Simulation summary

[rev-vdW-DF2//r²SCAN+rVV10] MeNH2 adsorbed on hydroxylated monoclinic HfO2(-111), with 2.3 terminal OH and 2.3 bridging OH per nm², associative (non-dissociative) adsorption at 0.76 nm⁻² (remark: not checked against measurements): adsorption energy, defined as E(adsorbate/surface) − E(surface) − E(free adsorbate) = -1.44 eV
[RPBE] atomic S/Mo(110), clean surface, 0.89/nm² coverage (remark: the same calculation in r2SCAN+rVV10 missed its lab check): adsorption energy, defined as E(adsorbate/surface) − E(surface) − E(free adsorbate) = -5.74 eV